Formula, Symmetry, Case, Theory, Strain perpendicular to the (0001) plane [%]
α-quartz BeF2, -, +0.75% biaxial strain in the (0001) plane, PBEsol, -0.116
AlBNP, "P-6m2, No. 187", -2% biaxial strain in the (0001) plane, PBE+D3(BJ), -0.107
SnSi2CGe2, "P3m1, No. 156", +2% biaxial strain in the (0001) plane, r²SCAN, -0.625
InAlSn2O6, R3, +1% biaxial strain in the (0001) plane, PBEsol, -1.018
In4PAsSb2, R3m, -1% biaxial strain in the (0001) plane, PBE, 0.570
NbMnAs2, "P-3m1, No. 164", -1% biaxial strain in the (0001) plane, PBEsol, 1.072
SnIn2Bi3Au3, "P3m1, No. 156", +1% biaxial strain in the (0001) plane, PBE, -1.254
Ge3Si2, R-3m, -2.4% biaxial strain in the (0001) plane, PBEsol, 1.010
CrSe2, "P63/mmc, No. 194", -2% biaxial strain in the (0001) plane, rev-vdW-DF2, 1.087
Hf3TiAl2C2, P-3m1, +1.5% biaxial strain in the (0001) plane, r²SCAN, -0.707
ordered Hf0.6Zr0.4N, "R-3m, No. 166", -1% biaxial strain in the (0001) plane, PBE, 0.869
AlY2InN4, "P3m1, No. 156", -0.5% biaxial strain in the (0001) plane, PBEsol, 0.668
WMo3S6Se2, P3m1, +2% biaxial strain in the (0001) plane, PBE+D3(BJ), -0.679
WN, "P63mc, No. 186", -1.2% biaxial strain in the (0001) plane, PBEsol, 0.870
ordered W0.5Mo0.5S2, "P-6m2, No. 187", -1.5% biaxial strain in the (0001) plane, PBE+D3(BJ), 0.514
ordered Hf0.5Zr0.5, "P-6m2, No. 187", +3% biaxial strain in the (0001) plane, PBEsol, -2.207
SnBi4Te7, P-3m1, +1.5% biaxial strain in the (0001) plane, rev-vdW-DF2, -1.704
NbTaLi2O6, "R-3, No. 148", +1.6% biaxial strain in the (0001) plane, PBEsol, -1.145
wurtzite CdS, P63mc, +1.2% biaxial strain in the (0001) plane, PBEsol, -1.156
ScLiS2, "P3m1, No. 156", +2% biaxial strain in the (0001) plane, PBE+D3(BJ), -2.227
CdZnSe2, P63mc, -1.5% biaxial strain in the (0001) plane, PBEsol, 1.124
In5GaPAs5, P3m1, +0.75% biaxial strain in the (0001) plane, PBEsol, -0.441
Mo2W3TaN6, "P3m1, No. 156", -1.6% biaxial strain in the (0001) plane, r²SCAN, 1.075
8H-ZnS, -, -4.5% biaxial strain in the (0001) plane, PBEsol, 3.066
NbTaNa2O6, "R3, No. 146", +3% biaxial strain in the (0001) plane, PBE, -1.642
Al3Ga3N3As2P, "P31m, No. 157", -3.6% biaxial strain in the (0001) plane, PBEsol, 2.079
VWS2Se2, "P3m1, No. 156", +3% biaxial strain in the (0001) plane, PBE+D3(BJ), -1.094
Pd5La, "P6/mmm, No. 191", +3% biaxial strain in the (0001) plane, r²SCAN, -2.778
ordered Ge1.5Si1.5N4, "P-6, No. 174", +0.75% biaxial strain in the (0001) plane, PBE, -0.292
delta-MoN, "P63mc, No. 186", +2% biaxial strain in the (0001) plane, PBE, -1.167
InAlO3, R32, -4.5% biaxial strain in the (0001) plane, PBEsol, 4.043
MoNb3O6, "R3, No. 146", +1% biaxial strain in the (0001) plane, r²SCAN, -0.932